| compound | space group | case | theory | remark | result |
|---|---|---|---|---|---|
| bare W(100) | - | one impact of a neutral 25 eV He atom, incident along the normal, on a line that passes 0.90 Å from W at the top and 1.31 Å from W 1.5 Å below the top, slab at 0 K, at the moment of the greatest force on the projectile | RPBE on r²SCAN geometries | not checked against measurements; one trajectory, not a mean | E_pot − E_pot(slab at rest, projectile at ∞) 20.37 eV |
| Ni segregant at the Ta-terminated Rh(111)/WC-type TaN(0001) coincidence interface | - | solute coverage 1 atom per 1.00 nm², 16:13 coincidence cell, 13.9° rotation, TaN strained 1.5% and 1.5% | r2SCAN | not checked against measurements; an idealized interface, with no sites tried inside the TaN; the host has moments that may be an artifact; the conductor would break within itself first | surface segregation energy E_seg^surf relative to substitution in bulk Rh, solute on the Rh fracture surface (negative if bound) -0.21 eV |
| Ge-doped monoclinic Hf0.75Zr0.25O2 (P21/c) with 3.12% of cation sites substituted | - | zero stress, one Hf23Zr8GeO64 special quasirandom structure (SQS) | r2SCAN | - | direction-averaged clamped-strain static permittivity 18.4; lowest principal static κ at fixed strain 15.4; ε_2^S (static, ε_1^S ≤ ε_2^S ≤ ε_3^S, principal values) 18.9; largest principal static dielectric constant at fixed strain 21.0 |
| clean Co(0001) | - | C atom (in C4O4W; bonded to O and W, and to 2 Co of the surface) of the adsorbed product of the step W(CO)5* → W(CO)4* + CO* (earlier: W(CO)6 dissociates at its bond to CO), surface concentration Γ = 1.19 nm⁻² | r²SCAN on r²SCAN+rVV10 geometries | the product may have lower forms | Bader charge on C in the ground state 0.47 e; Bader charge of C with the core hole (hole charge included) -0.24 e; increase in the adsorbate's Bader electron population with the core hole (an overestimate of the charge transfer) 1.08 |
| Pt(111)/Pca2_1-Hf0.5Zr0.5O2(111)/Pt(111) junction in short circuit | - | 6 cation planes thick, ordered alloy, fcc Pt strained to fit the film, abrupt single-domain model, polarization counted from cubic fluorite, with Al in place of all the outermost cations and 1/2 O removed for each outermost cation at its top interface, polarized toward the top interface | PBEsol with a finer k-mesh on r²SCAN+rVV10 geometries | the same calculation in HSE06 missed its lab check; an electrode reconstructed | electron Schottky barrier height with polarization pointing away from the interface 2.14 eV; E_C − E_F at the interface that the polarisation points towards 2.57 eV; hole barrier height for polarization directed away from the interface 1.90 eV; p-type SBH (polarization into the interface) 1.47 eV |
| a-In–Ga–Zn–O with cation ratio In:Ga:Zn = 2:1:3 | - | In atom (bonded to 6 O; 3.73 Å from the defect) at interstitial H (charge -1; as H on metal; nearest metals Zn at 1.9 Å, In at 1.9 Å, Zn at 2.1 Å, Zn at 2.2 Å and In at 3.4 Å) | r2SCAN | such values missed their lab check, which had only other elements; a learned potential made the glass; usually not the lowest form at this charge; includes a lasting rearrangement of the glass | ¹¹⁵In NQCC (C_Q) 215 MHz; asymmetry parameter η of the electric field gradient tensor 0.66 |
| amorphous In-Zn-O with In:Zn = 2:1 | - | In atom (bonded to 6 O; 2.68 Å from the defect) at an O vacancy holding two H (charge +2; as one H on metal and a hydroxyl; the missing O was bonded to 4 In; nearest metals In at 1.9 Å, In at 2.4 Å, In at 2.5 Å, In at 2.9 Å and Zn at 3.5 Å) | LAK on r²SCAN geometries | such values missed their lab check, which had only other elements; a learned potential made the glass | ¹¹⁵In NQCC (C_Q) 298 MHz |
| cubic Pt | Fm-3m, No. 225 | In solute substituting for Pt at the 60° dislocation with Burgers vector 1/2⟨110⟩, 1/2⟨110⟩(111) slip system, dislocation line along ⟨110⟩, one defect every 8.3 Å along the dislocation | PBEsol | - | In nearest-neighbour distance at the dislocation core 2.70 Å; net charge of In at the dislocation core from Löwdin population analysis -0.62 e; lowest-energy site to core center distance 2.2 Å; excess Voronoi cell volume at its preferred segregation site in the solute-free core 7.7 % |
| cubic RuTi | Pm-3m, No. 221 | vacancy-mediated zirconium diffusion, occupying the Ti lattice site, associated with a missing Ti atom | PBEsol on r²SCAN geometries | the same calculation in r2SCAN missed its lab check; an upper bound | Q at fixed vacancy concentration 2.49 eV |
| HfF4 (100) | - | ligand transfer F* + AlCl(CH3)2 → CH3* + AlFCl(CH3), which hands CH3 to a top Hf atom (originally bonded to 6 F; already with 2 CH3 in place of as many F), in-plane supercell area: 1.52 nm2 | transition-state theory on HSE06-D3(BJ)//r²SCAN+rVV10 | r2SCAN+rVV10 missed its lab check on barriers; a lower path may exist; the barrier may be largely the molecule's release from another site; the products lie above the transition state | log10 of the rate per vacant site in s⁻¹ for barrier crossing from the gas phase, 1 Torr and 350 °C -7.6; common logarithm of the elementary-step rate constant in s⁻¹ at 150 °C, referenced to the adsorbed state -14.0; common logarithm of the elementary-step rate constant in s⁻¹ at 250 °C, referenced to the adsorbed state -9.1; common logarithm of the elementary-step rate constant in s⁻¹ at 350 °C, referenced to the adsorbed state -5.7 |
| cubic O3Y2 | - | substitutional zirconium on the yttrium site next to the hydrogen interstitial, charge 0, C1 symmetry, local vibrational mode: the highest of 3 | RPBE at r²SCAN's lattice | - | harmonic vibrational frequency 1141 cm-1 |
| ordered Hf0.5Zr0.5O2 | Pc, No. 7 | substitutional silicon on the hafnium site next to a missing oxygen atom, polar orthorhombic phase, Hf and Zr in alternate (001) planes, charge 0, at a 3-fold site of O, C1 symmetry, atom: the defect's Si, with 3 O and 1 Hf as neighbours | HSE06 at r²SCAN's lattice | the structure may be metastable in r2SCAN | highest single-atom vibrational wavenumber with all other atoms frozen 516 cm-1 |